Formula & Space group & Functional & Result \\
\hline
Eu2Mg3H10 & C2/m & DFT (r2SCAN) & shortest Mg–H bond length 1.85 angstrom; shortest Eu–H bond length 2.42 angstrom \\
rhombohedral SrHgO2 & R-3m & DFT (r2SCAN) & shortest Hg–O bond length 1.96 angstrom; shortest Sr–O bond length 2.52 angstrom \\
LiCaN & Pnma & DFT (r2SCAN) & shortest Li–N bond length 2.07 angstrom; shortest Ca–N bond length 2.43 angstrom \\
orthorhombic NbTe3 & Cmcm & r²SCAN+rVV10 & shortest Nb–Te bond length 2.80 angstrom \\
monoclinic TbAg(C2O4)(SO4)·H2O & C2/m & r²SCAN+rVV10 & shortest H–O bond length 0.97 angstrom; shortest C–O bond length 1.25 angstrom; shortest S–O bond length 1.46 angstrom; shortest Ag–O bond length 2.25 angstrom; shortest Tb–O bond length 2.28 angstrom \\
monoclinic AsP5 & Cm & r²SCAN+rVV10 & dNN(P–P) 2.23 angstrom; shortest As–P bond length 2.33 angstrom \\
Ni4Nb2O9 & Pbcn & r²SCAN+U & shortest Nb–O bond length 1.83 angstrom; shortest Ni–O bond length 1.98 angstrom \\
O3-NaCoO2 & R-3m & r²SCAN+U & shortest Co–O bond length 1.94 angstrom; shortest Na–O bond length 2.31 angstrom \\